First-principles data

## La2ZnB2O7 [P-421m], temperature: 300
Boltzmann equation in PET-MAD, on a structure that the potential relaxed and DFT didn't results
wave-like tunneling fraction of κL at 300 K from the Boltzmann transport equation with a machine learning potential: 4.83 %
four-phonon scattering fraction for heat-carrying phonons at 300 K (BTE, MLIP): 3.5 %
phonon mean free path at 50% cumulative lattice thermal conductivity at 300 K (BTE, machine-learning potential): 87.3 nm
MLIP lattice thermal conductivity in the a direction at 300 K from the phonon BTE: 5.64 W/m·K
phononic thermal conductivity κph parallel to the crystallographic b axis at 300 K from the BTE with a machine learning potential (MLP): 5.64 W/m·K
c-axis lattice thermal conductivity at 300 K from the Boltzmann transport equation with a machine-learned potential: 4.97 W/m·K

## half-Heusler ZrNiGe, temperature: 300, grain: 20
r2SCAN+rVV10 results
κL along c at 300 K (r2SCAN-BTE): 21.38 W/m·K

## 2H-WTe2 [P63/mmc], temperature: 900, bands: hse06, carriers: electrons, doping: 19
r2SCAN's bands fitted to HSE06's (with spin-orbit coupling) results
HSE06 band gap of the underlying bands, including spin–orbit coupling: 1.10 eV

## In2TeO5 [#2]
HSE06 hybrid DFT results
calculated smallest direct gap: 3.60 eV

## Al2TeS4 [#87], temperature: 300
HSE06+D3 results
largest eigenvalue of the κl tensor at 300 K (HSE06 + BTE): 9.06 W/m·K
isotropic average of κl at 300 K in the absence of isotopic disorder (HSE06 Boltzmann transport calculation): 7.28 W/m·K
4ph share of the total scattering rate of heat-carrying phonons at 300 K (HSE06 phonon BTE): 6.2 %
Λ at κ_cum/κL = 0.5 (HSE06 phonon BTE, 300 K): 64.0 nm
lattice thermal conductivity κa at 300 K (Boltzmann transport, HSE06 hybrid functional): 6.19 W/m·K
lattice contribution to the thermal conductivity along b at 300 K (Boltzmann transport, HSE06 hybrid functional): 6.19 W/m·K

## SnW2O8 [C2/c]
r2SCAN+U results
formation enthalpy: -2.1 eV atom⁻¹

## K6Mg3As4S16 [#220], temperature: 300
Boltzmann equation in r2SCAN results
average κL (r2SCAN, 300 K): 0.89 W/m·K
r2SCAN BTE phonon thermal conductivity κph in the direction of poorest heat conduction at 300 K: 0.89 W/m·K
ratio of maximum to minimum directional lattice thermal conductivity at 300 K from the Boltzmann transport equation with the r2SCAN functional: 1.00
mean phonon Γ/ω at 300 K (r2SCAN BTE): 3.56 %
fractional contribution of intermode tunnelling to κph at T = 300 K from the phonon Boltzmann equation in r2SCAN: 31.43 %

## TlTmS2 [R-3m], (0001) surface
r2SCAN+rVV10 results
E_surf: 0.3 J/m2

## UCo(211) slab [#199], no spin
r2SCAN meta-GGA results
E_surf: 2.2 J/m2

## Cu2In9O2N6 [#119]
r2SCAN meta-GGA results
V/N: 16 A^3/atom

## K2CaHgBiAs [#26]
r2SCAN+rVV10 results
calculated bandgap energy: 0.0 eV

## double perovskite Ba2NiMoO6 [#225]
r2SCAN+U results
modulus of rigidity: 77 GPa
Young's modulus E: 195 GPa